freestanding HfO<sub>2</sub> membrane with (111) faces and 5 cation layers, derived from the polar oIII polymorph (Pca2_1), polar axis c, with 3 HCl taken up on each face per 45 Å² cell by r2SCAN on r2SCAN+rVV10 geometries (remark: not checked against measurements; sensitive to the arrangement of H) => vacuum level at the polarization's positive face minus that at its negative face -1.69 eV
a free-standing (011) film of 8 cation layers cut from polar orthorhombic (Pca21) Hf0.5Zr0.5O2, polar axis c, Hf and Zr in alternate planes, with 1 HF taken up on each face per 37 Å² cell by LDA on r2SCAN+rVV10 geometries (remark: not checked against measurements; it may have no barrier to the lower form; sensitive to the arrangement of H; only metastable) => vacuum level at the polarization's positive face minus that at its negative face -1.78 eV
freestanding ZrO<sub>2</sub> membrane with (111) faces and 3 cation layers, derived from the polar oIII polymorph (Pca2_1), polar axis c, with 4 H2O taken up on each face per 46 Å² cell by r2SCAN+rVV10 (remark: not checked against measurements; some molecules are loosely bound and turn easily; sensitive to the arrangement of H) => vacuum level at the polarization's positive face minus that at its negative face -0.50 eV, change in ionisation energy from the bare film (from the bulk band edge, mean of both faces) -1.47 eV